zinc-blende GaAs [F-43m], (110) surface, 12.2 Å film | DFT (PBEsol) (remark: doubtful: it includes the strain energy of another functional's geometry) | surface energy 0.72 J/m²; vs experiment: surface energy = 0.76 J/m² (single crystal, (110) face, double cantilever beam)